Computed values

r²SCAN+U gives monoclinic Fe₂ScO₂F₅ [P2₁/c, no. 14] a net spin moment of 0.00 μB/atom.
r²SCAN+rVV10 predicts that monoclinic ZnIn₂SnSb₄ [Pc, no. 7] has a cell volume per atom of 32.8 Å³/atom.
r²SCAN+rVV10 predicts that orthorhombic Co₅SiP₂ [Amm2, no. 38] has a maximum magnetic moment on an individual atom of 1.14 μ_B, a magnetic polarization J of 0.00 T, a magnitude of the spin polarization at the Fermi level of 0.00 % and a ferromagnetic stabilization energy relative to the lowest competing magnetic order of -5 meV per magnetic atom.
DFT (r2SCAN) gives monoclinic Ba₃RhAs₃ [C2/m, no. 12] an enthalpy of formation of -1.17 eV atom⁻¹.
hybrid DFT (HSE06) predicts that LiBeAl2Sb3 [P63] has a calculated direct gap Eg^dir of 1.73 eV.
DFT (r2SCAN) predicts that SrZnTe2 [Cc] (no spin) has an enthalpy of formation of -1.25 eV atom⁻¹.
DFT (r2SCAN) predicts that a (0 0 1)-oriented surface of tetragonal Co₆AlGe [P4/mmm, no. 123] has an E_surf of 2.26 J m-2.
r²SCAN+rVV10 gives trigonal Si₂Bi₂Se [P3̄, no. 147] a density ρ of 6.66 g/cm3, a formation energy with respect to competing phases of 77 meV per atom, a cohesive energy per atom of 3.57 eV atom⁻¹ and a N(EF) of 0.09 per eV per atom.
DFT (r2SCAN) gives monoclinic Ca₃RuO₅ [P2₁, no. 4] a cell volume per atom of 13.0 Å³/atom.
DFT (r2SCAN) gives GeSe2S [P212121] a calculated direct gap Eg^dir of 1.38 eV.
DFT (r2SCAN) predicts that Mn3Te4 [Cmmm] has a cell volume per atom of 26.6 Å³/atom.
DFT (r2SCAN) gives orthorhombic Sc₂GaB₂ [Pmmm, no. 47] (remark: the magnetic order is undecided) a net spin moment of 0.00 μB/atom.